Computed values

* pristine cobalt (0001) substrate, surface Co atom (bonded to H and 9 Co, and to P of the adsorbate; 0.1 Å above the adsorbate-free surface's top heavy atom) beside intact adsorbed PH3, adsorbate coverage of 1.19 per nm²: r2SCAN ΔSCF on r2SCAN+rVV10 geometries (remark: its lab check passed, but had no case like this; its calibration, in a metal, may not carry over; at best metastable, as a reacted form is lower; about the mean of a spin-split line) core-level Co 2p3/2 binding energy (from the Fermi level, calibrated to one measured line) 778.43 eV
* cubic Y2O3 (space group Ia-3), Si on Y's site next to interstitial O, charge +1, C1 symmetry, local vibrational mode: the 2nd highest of 5, mainly a stretch of O-Si: r2SCAN meta-GGA (remark: its lab check passed, but had no case like this) harmonic wavenumber 884 cm-1, harmonic wavenumber (³⁰Si in place of ²⁸Si at the defect's Si) 872 cm-1, harmonic wavenumber (¹⁸O in place of ¹⁶O at an O 1.65 Å from the defect's Si) 869 cm-1
* otherwise H-passivated (110) surface of Si, band of the Si-H stretch of SiH bonded to three Si (3 modes per cell) beside the reacting site before the step SiHCl3(g) → SiCl3* + H* (at two bonded surface atoms (bare Si and bare Si)), slab model with a cell area of 1.3 nm²: GGA-PBEsol (remark: not checked against measurements) infrared intensity (per cell, field normal to the surface) 25 km/mol
* HfCp2N adsorbed on Hf/N-terminated HfN(100): rev-vdW-DF2 (remark: an adsorbate's ring lies on the surface, and has nearly left its metal) shortest bond from adsorbate Hf to surface N 2.24 Å, shortest bond from adsorbate Hf to surface Hf 3.02 Å, shortest bond from adsorbate C to surface Hf 2.39 Å, shortest bond from adsorbate N to surface Hf 1.99 Å, longest Hf-C bond length within the adsorbate 2.65 Å, longest C-C bond length within the adsorbate 1.49 Å
* a regular Si-Si bond near the interface of SiO2 on Si(001) (model 2), 1.9 Å into the Si from interface 1, total charge 0, reaction: Si-Si + NH3 → Si-NH2 + H-Si: r2SCAN+rVV10 (remark: one path at one site in one model; an end point may not be fully relaxed; more than one step, with one saddle converged; not checked against measurements) energy of the transition state relative to the neutral site alone and NH3 in the gas 1.71 eV
* 4H-SiC (space group P63mc), Be on Si's site next to Ti on Si's site, 4H polytype, charge -1, spin 1/2, on the hexagonal site of Si and the quasi-cubic site of Si, about C1 symmetry, nucleus: C with 3 Si at 1.86 Å, with the most spin: HSE06 hybrid DFT isotropic ¹³C hyperfine coupling a 72.0 MHz, axial ¹³C hyperfine coupling b (A∥ = a + 2b) 51.6 MHz, net spin on the atom (in its Voronoi cell) 0.561 electrons, net s spin on the atom (in its PAW sphere) 0.020 electrons, net p spin on the atom (in its PAW sphere) 0.292 electrons
* Pca2_1 Hf0.5Zr0.5O2 (001) slab in vacuum (8 cation layers), polar axis along c, alternating Hf/Zr layers, uptake of 2 H2O per 26 Å² on each face, face polarity labels taken from the as-cut slab: r2SCAN on r2SCAN+rVV10 geometries (remark: the same calculation in r2SCAN+rVV10 missed its lab check; the film left that phase as it relaxed, and what it became depends on the search; rough, as the bare film leaves this phase) energy change from the bare film (per H2O taken up, negative if favorable) -1.378 eV
* gallium arsenide, vacancy–As complex (V_{Ga}–As_{Ga}), net magnetization 0 μB (q = -1), 1 μB (q = -2): DD-r2SCAN mass-weighted displacement ΔQ between the charge states (-1/-2) 2.17 amu^½ Å, largest displacement of an atom between the charge states (-1/-2) 0.11 Å
* gaseous ZrCl3(OCH2CF3), name: trichloro(2,2,2-trifluoroethoxo)zirconium: binary-encounter-Bethe (BEB) theory on G0W0 levels//ωB97X-D3(BJ) (remark: not checked against measurements) total electron-impact ionization cross section at 12 eV 0.0316 Å², total electron-impact ionization cross section at 15 eV 2.12 Å², total electron-impact ionization cross section at 20 eV 6.68 Å², total electron-impact ionization cross section at 30 eV 13.8 Å², total electron-impact ionization cross section at 50 eV 20.3 Å², total electron-impact ionization cross section at 70 eV 22.2 Å²
* Hf-site In near the a-HfO2/a-InGaZnO4 interface, layer: amorphous HfO2, distance from interface 1: 1.5 Å, bonded atoms: 6 O: HSE06 hybrid DFT (remark: one site in one model; a metastable level; this method missed its lab check) transition level above valence band of amorphous InGaZnO4 (0/-1) 0.92 eV, transition level below conduction band of amorphous InGaZnO4 (0/-1) 1.70 eV, transition level above valence band of amorphous HfO2 (0/-1) 0.62 eV, transition level below conduction band of amorphous HfO2 (0/-1) 4.94 eV
* monoclinic HfO2 (space group P21/c), Zr on Hf's site next to interstitial N, charge 0, spin 1/2, about C1 symmetry, nucleus: O with 1 N at 1.38 Å, 2 Hf at 2.16 to 2.22 Å and 1 Zr at 2.32 Å, 1.38 Å from the atom with the most spin: HSE06 hybrid DFT (remark: this charge is never the stable one) net p spin on the atom (in its PAW sphere) 0.160 electrons
* wurtzite AlN (space group P63mc), Zn on Al's site, charge 0, spin 1/2, about C3v symmetry: r2SCAN on HSE06 geometries net spin on all the Al atoms 0.00 electrons, net spin on all the N atoms 0.94 electrons, net spin on all the Zn atoms 0.05 electrons
* Ni2Al3 (space group P-3m1), Li migration by the vacancy mechanism, on Ni's site, paired with a vacancy of Ni: PBEsol on r2SCAN geometries (remark: not checked against measurements; the whole cell distorts, so it may depend on the cell's size; activation energies built on it missed their lab check) migration barrier (in all three dimensions) 2.50 eV, top of the highest hop in which the guest moves (above the lowest guest-vacancy pair) 1.40 eV
* Zr at the Σ5 (001) twist boundary in body-centred cubic Mo, most favorable segregation site, 1 solute per 0.99 nm²: r2SCAN meta-GGA shortest Zr-Mo distance from the solute 2.75 Å, Bader charge of the Zr solute 1.30 e, Voronoi volume of the Zr solute 18.4 Å³
* a Si dangling bond (backed by three O) near the interface of SiO2 on Si0.5Ge0.5(001) strained to Si, 3.6 Å into the amorphous SiO2 from interface 2, total charge 0, reaction: Si-Cl + H2O → Si-OH + HCl: HSE06 hybrid DFT (remark: one path at one site in one model; the reactants have a lower arrangement; not checked against measurements) energy of the initial state relative to the neutral passivated site alone and H2O in the gas 0.11 eV
* ruthenium (space group P6_3/mmc, hexagonal), ordered alloy with Mg on 1 of 16 Ru sites, neutral Ru15Mg supercell, space group P-6m2: r2SCAN meta-GGA mean lattice constant a (of the host's cell) 2.711 Å, mean lattice constant c (of the host's cell) 4.286 Å